Formula & Space group & Case & Theory & Remark & Result \\
\hline
Ga$_{5}$ZnY & #123 & In incorporated on the Ga sublattice (11-fold site), 1 in 20 & DFT (r2SCAN) & - & ΔE$_{sub}$ 0.14 eV \\
CaScSb & P4/nmm & neutral Sc-on-Ca antisite, 24-atom cell & GAM & - & electronic DOS in a window of about ±0.4 eV centered on the Fermi energy 0.979 states/eV per atom \\
NiAgCu2Al6 & P3m1 & (11-20) surface, 4.1 Å film & DFT (r2SCAN) & - & γ$_{surf}$ 1.21 J m-2 \\
MoN & #194 & F incorporated on the N sublattice, 1 in 16 & DFT (r2SCAN) & - & electronic DOS in a window of about ±0.4 eV centered on the Fermi energy 0.438 states/eV per atom \\
NiRu$_{2}$Y$_{3}$ (1 0 1) & #123 & 9.6 Å film & DFT-PBEsol & - & γ$_{surf}$ 1.91 J m-2 \\
Pd$_{9}$ZrHf$_{2}$ & #123 & neutral H interstitial, 24-atom cell & vdW-DF3-opt2 & doubtful: the average over energy may be far from the value at the Fermi level itself, and can even change the other way & electronic DOS in a window of about ±0.4 eV centered on the Fermi energy 0.323 states/eV per atom \\
Al$_{3}$MnZr$_{3}$Si$_{2}$ & #189 & - & hybrid DFT (HSE06) & - & electronic DOS in a window of about ±0.2 eV centered on the Fermi energy 0.308 states/eV per atom \\
Sb$_{2}$SeTe$_{2}$ & #10 & 2D form, 1 layer & DFT (LDA) & - & E$_{vac}$ − E$_{VBM}$ 5.35 eV \\
Ni$_{3}$RuLa$_{2}$Si$_{4}$ & #115 & Cu incorporated on the Ni sublattice (4-fold site), 16.7% Cu & DFT (LDA) & - & electronic DOS in a window of about ±0.4 eV centered on the Fermi energy 0.530 states/eV per atom \\
Hf2ZrPd4Si4 & C2/m & - & DFT (r2SCAN) & - & lattice constant a 7.856 angstrom; unit-cell edge length b 13.03 angstrom; cell parameter along the c axis 3.969 angstrom \\
Zn$_{2}$V$_{9}$Si$_{16}$ & #5 & middle pair & DFT (r2SCAN) & - & lattice constant a 13.49 angstrom; unit-cell edge length b 7.894 angstrom; cell parameter along the c axis 7.826 angstrom; shortest Zn–Zn distance 2.988 angstrom \\
NpSbTe & #129 & neutral antisite Te on the Sb sublattice, 24-atom cell & DFT (LDA) & - & electronic DOS in a window of about ±0.4 eV centered on the Fermi energy 2.430 states/eV per atom; electron spin polarization in an energy window around E$_{F}$ 90.54 %; net spin magnetic moment per cell 29.97 μB; maximum atom-resolved spin moment 3.612 μB \\